Q: What does r2SCAN+rVV10//rev-vdW-DF2 give for CH3CCH(a) → CH3CC(a) + H(a) on the Al-terminated (100) face of NiAl (remark: not checked against measurements)?
A: The reaction energy with each species adsorbed separately is 0.35 eV.

Q: What does r2SCAN+rVV10 give for the reaction Ge-S + HBr → Ge-Br + H-S of one molecule with one Ge-S bond in GeS2 glass (single typical site: bond length 2.21 Å, Ge under attack with 4 S neighbors, departing S with 2 Ge neighbors and a bond angle of 98°) (remark: this method missed its lab check on reaction energies; a learned potential made the glass; other bonds change too)?
A: The energy of reaction from the separated gas molecule and glass, negative when energetically favored is -0.06 eV.

Task: estimate the r2SCAN+rVV10//rev-vdW-DF2 result for the reaction Sc(Cp)* → Sc(cyclo[CCHCHCHCH])* + H* on Al/Sc-terminated Al3Sc(111) precovered with 6.9 Sc per nm² (1.16 nm² cell) (remark: this method puts whole depositions too far uphill; may include the slab's own magnetism; the program warned about an electronic state).
Answer: reaction energy with each species adsorbed separately -0.92 eV

Task: estimate the r2SCAN+rVV10//rev-vdW-DF2 result for the reaction CH2CHCHO* + O* → CH2CHCO* + OH* on Ni(111) (remark: not checked against measurements).
Answer: reaction energy with each species adsorbed separately 0.11 eV

Q: What does r2SCAN+rVV10 give for the reaction Cl* + H* → HCl(g) (recombinative desorption) at neighbouring atoms of two dimers in one row (Ge-Cl and Ge-H) on otherwise H-covered Ge(001)-2×1 with its in-plane lattice constant strained by −1.5% (in-plane supercell area 2.48 nm²) (remark: not checked against measurements)?
A: The reaction energy to the separated products is 2.36 eV, the reaction energy with products still adsorbed is 2.12 eV and the energy needed to release the adsorbed product into the gas phase is 0.24 eV.

Q: What does rev-vdW-DF2 give for the reaction Si2H6* + Cl* → SiH3SiH2* + HCl* on Co/Si-terminated CoSi(100) precovered with 8.5 Cl per nm² (1.17 nm² cell) (remark: not checked against measurements; the surface itself rearranges; it may split as it lands; the layer rearranges into a higher form than its reference, and a lower one may exist)?
A: The reaction energy with each species adsorbed separately is 0.19 eV.

Task: estimate the r2SCAN+rVV10//rev-vdW-DF2 result for the reaction CO* → C* + O* on Si-terminated HfSi(210) (axes b < c < a) (remark: not checked against measurements; the surface itself rearranges).
Answer: reaction energy with each species adsorbed separately -1.01 eV

Q: What does ωB97M-V//r2SCAN+rVV10 give for the ligand transfer F* + TiCl4 → Cl* + TiFCl3, which hands Cl to a top Al atom (originally bonded to 3 O and 3 F; already with 2 Cl in place of as many F) on fluorinated α-Al2O3 (0001) surface with an F coverage of 15.3 nm⁻² (1.37 nm² slab cell) (remark: not checked against measurements; a surface atom is also pulled from its site; the product has a lower form)?
A: The reaction energy from the separated reactants to the separated products is 2.24 eV and the energy of the desorbed gaseous product relative to its adsorbed state is 1.27 eV.

Q: What does r2SCAN+rVV10//rev-vdW-DF2 give for the reaction Hf(N(CH3)2)4(NH2)* → Hf(N(CH3)2)3(NH2)* + N(CH3)2* on Hf/N-terminated HfN(100) (remark: this method puts whole depositions too far uphill)?
A: The reaction energy with each species adsorbed separately is -0.40 eV.

Task: estimate the RPBE//rev-vdW-DF2 result for the reaction cyclo[C(CH3)(SiI3)CHCHCHCH]* → (MeCp)* + SiI3* on Si-terminated ZrSi2(021) (axes c < a < b) (remark: not checked against measurements).
Answer: reaction energy with each species adsorbed separately -1.07 eV

Q: What does RPBE//rev-vdW-DF2 give for Ir(CH2CCH2)* → Ir* + CH2CCH2* (IrSi(011), b < a < c, Si-terminated, precovered with 16.5 Si nm⁻²) (slab cell with a surface area of 1.57 nm²) (remark: this method puts whole depositions too far uphill; the surface itself rearranges)?
A: The reaction energy with each species adsorbed separately is -1.24 eV.

Q: What does r2SCAN+rVV10 give for the ligand transfer F* + SiCl(CH3)3 → Cl* + SiF(CH3)3, which hands Cl to a top Hf atom (originally bonded to 5 F and 3 O) on fluorinated (-111) surface of monoclinic HfO2 with 18.3 F atoms per nm² (1.31 nm² slab cell) (remark: not checked against measurements; a surface atom is also pulled from its site; the product has a lower form; the starting site has a lower form; the surface is metastable, as it has a lower form)?
A: The reaction energy from the separated reactants to the separated products is 0.77 eV and the energy of the desorbed gaseous product relative to its adsorbed state is 0.57 eV.

Q: What does optB88-vdW//rev-vdW-DF2 give for cyclo[CH(O)CH2CH2CHCHCH2CH2CH]_ad + O_ad → cyclo[CCH(O)CH2CH2CHCHCH2CH2]_ad + OH_ad on the (100) surface of Ir (remark: not checked against measurements)?
A: The reaction energy with each species adsorbed separately is -0.95 eV.

Q: What does RPBE//rev-vdW-DF2 give for the elementary step CH3OH* → CH3* + OH* on the Ru(0001) surface precovered by para-cymene (0.6 per nm²) (1.59 nm² cell, cymene: p-cymene) (remark: not checked against measurements)?
A: The reaction energy with each species adsorbed separately is -0.50 eV.

Task: estimate the rev-vdW-DF2 result for CH3CH(CH)NCHCNC(CH3)CH3* → CH3C(CH3)NCCHN* + CH3CHCH* on Co/Si-terminated CoSi2(110) (remark: not checked against measurements).
Answer: reaction energy with each species adsorbed separately -0.40 eV

Task: estimate the optB88-vdW//rev-vdW-DF2 result for Ni(tmeda)Cl2* + AlH2* → Ni(tmeda)Cl* + AlH2Cl* on Ni2Al3(10-11) (Al-terminated) (tmeda: tetramethylethylenediamine) (remark: this method puts whole depositions too far uphill).
Answer: reaction energy with each species adsorbed separately -0.54 eV

Q: What does r2SCAN+rVV10//rev-vdW-DF2 give for the reaction Ta(NH2)Cp(CO)3* → Ta(NH2)Cp(CO)2* + CO* on N-terminated ε-TaN(10-11) (remark: this method puts whole depositions too far uphill)?
A: The reaction energy with each species adsorbed separately is -1.40 eV.

Q: What does rev-vdW-DF2 give for Si3H8(ads) → SiH3SiH2SiH2(ads) + H(ads) on C54 TiSi2(111) (Si termination, CH3CH(CH3)O precoverage 4.4 nm⁻²) (slab cell with a surface area of 1.36 nm²) (remark: not checked against measurements; the surface itself rearranges; the layer rearranges into a lower form than its reference; an adsorbed state may be short-lived; it may split as it lands; the layer rearranges into a higher form than its reference, and a lower one may exist; the layer has a lower arrangement that the search missed; the search may have missed a lower arrangement of the layer)?
A: The reaction energy with each species adsorbed separately is 0.32 eV.

Q: What does rev-vdW-DF2 give for the Al(C2H5)I2* → Al(C2H5)I* + I* step on the (001) face of Al/Cu-terminated η2-CuAl, indexed with b < c < a (remark: this method puts whole depositions too far uphill)?
A: The reaction energy with each species adsorbed separately is 0.09 eV.

Q: What does optB88-vdW//rev-vdW-DF2 give for the reaction SiH2I2* → SiH2I* + I* on Si-terminated NiSi2(111) precovered with 7.8 Cl per nm² (1.15 nm² cell) (remark: not checked against measurements; the surface itself rearranges; the layer rearranges into a higher form than its reference, and a lower one may exist)?
A: The reaction energy with each species adsorbed separately is 1.85 eV.

Task: estimate the r2SCAN on r2SCAN+rVV10 geometries result for the reaction Si-C + HCl → Si-Cl + H-C of one molecule with one Si-C bond in hydrogenated amorphous silicon carbide (a-SiC:H, 42 at.% H, Si40C44H60 cell) (one representative site: d(Si–C) = 1.88 Å, attacked Si neighbors 4 C, leaving C neighbors 2 H + 2 Si, ∠Si–C–X = 107°, 108°, 111° from this bond) (remark: the same calculation in r2SCAN+rVV10 missed its lab check on reaction energies; the glass is a bond-switching model).
Answer: energy of reaction from the separated gas molecule and glass, negative when energetically favored 1.37 eV

Task: estimate the rev-vdW-DF2 result for AlF* + * → Al* + F* on Rh(100), with * a surface site (remark: this method puts whole depositions too far uphill).
Answer: reaction energy with each species adsorbed separately 1.65 eV

Q: What does r2SCAN+rVV10//rev-vdW-DF2 give for the reaction SiH2I2* → SiHI2* + H* on Si-terminated PtSi(011) (axes b < a < c) precovered with 3.8 CH2CHCH2 per nm² (slab cell with a surface area of 1.58 nm²) (remark: not checked against measurements)?
A: The reaction energy with each species adsorbed separately is -0.60 eV.

Task: estimate the r2SCAN on r2SCAN+rVV10 geometries result for the reaction Hf-O + HCl → Hf-Cl + H-O of one molecule with one Hf-O bond in Hf2Si2O5N2 glass (one site chosen for a low TS energy: bond length 2.04 Å, Hf under attack bound to 2 N and 3 O, departing O bound to 3 Hf at 100° and 143° from the bond) (remark: the same calculation in r2SCAN+rVV10 missed its lab check on reaction energies; a learned potential made the glass; the search is unsure in glasses with a metal; the molecule splits at another bond first; the attacked bond doesn't fully break).
Answer: energy of reaction from the separated gas molecule and glass, negative when energetically favored -0.78 eV

Task: estimate the rev-vdW-DF2//r2SCAN+rVV10 result for the etch step Cl2(g) → 2 Cl (each on 1 Si) (Cl2 breaking its Cl-Cl bond) on bare 4H-SiC(11-20) surface (1.07 nm² slab cell) (remark: not checked against measurements; its electronic state is in doubt; the path was followed in a higher electronic state).
Answer: energy of reaction, separated reactants to product -3.84 eV

Task: estimate the optB88-vdW//rev-vdW-DF2 result for the Al(CH3)2Cl + RuCl4 → Al(CH3)2Cl2 + RuCl3 reaction with all species adsorbed on Al/Ru-terminated RuAl(110) (remark: this method puts whole depositions too far uphill; a bond is so stretched that an adsorbate may be little more than its pieces).
Answer: reaction energy with each species adsorbed separately 0.72 eV

Q: What does r2SCAN+rVV10//rev-vdW-DF2 give for the reaction Mo((CH3)3CN)2* → Mo(CH3C(CH2)(CH3)N)((CH3)3CN)* + H* on Si-terminated Mo5Si3(110) (remark: this method puts whole depositions too far uphill)?
A: The reaction energy with each species adsorbed separately is -0.75 eV.

Q: What does HSE06-D3(BJ)//r2SCAN+rVV10 give for the reaction O-GaMe2* + AcOH → O-GaMe(OAc)* + CH4 (co-reactant's ligand exchange; following O-H* + GaMe3 → O-GaMe2* + CH4; the grafted Ga is bonded to one O and one OH of the surface) on α-cristobalite SiO2(101) with 4.9 single silanols per nm² (1.63 nm² cell) (remark: not checked against measurements)?
A: The reaction energy from separated reactants to separated products is -1.32 eV, the energy of reaction ΔEr at the most favourable site studied (reactants and products both separated) is -1.52 eV and the energy of the adsorbed products relative to the separated reactants, prior to desorption is -1.15 eV.

Q: What does PBE0-D3(BJ) on r2SCAN+rVV10 geometries give for the reaction P-O + H2S → P-SH + H-O of one molecule with one P-O bond in BPSG (Si28B6P4O75 model, Si:B:P = 14:3:2) (one representative 1.57 Å P–O bond in a 123° P–O–Si linkage, with 4 O ligands on the attacked P and 1 P and 1 Si on the leaving O) (remark: the same calculation in r2SCAN+rVV10 missed its lab check on reaction energies; the glass is a bond-switching model)?
A: The energy of reaction from the separated gas molecule and glass, negative when energetically favored is 0.64 eV.

Task: estimate the HSE06-D3(BJ)//r2SCAN+rVV10 result for the ligand transfer F* + SiCl3(CH3) → Cl* + SiFCl2(CH3), which hands Cl to a top Li atom (originally bonded to 5 F) on LiF(100) facet (1.18 nm² slab cell) (remark: not checked against measurements; the product has a lower form).
Answer: reaction energy from the separated reactants to the separated products 1.36 eV and energy of the desorbed gaseous product relative to its adsorbed state 1.11 eV

Task: estimate the optB88-vdW//rev-vdW-DF2 result for the reaction CH3OH* → CH3* + OH* on Mo(110) precovered with 2.3 (Cp) per nm² (1.75 nm² cell) (remark: not checked against measurements).
Answer: reaction energy with each species adsorbed separately -1.87 eV

Task: estimate the rev-vdW-DF2 result for MoI4* + Si* → MoI3* + SiI* on Si-terminated Mo3Si(110) with a Si precoverage of 17.7 per nm² (slab cell with a surface area of 1.35 nm²) (remark: this method puts whole depositions too far uphill; the surface itself rearranges; the search may have missed a lower arrangement of the layer).
Answer: reaction energy with each species adsorbed separately -1.21 eV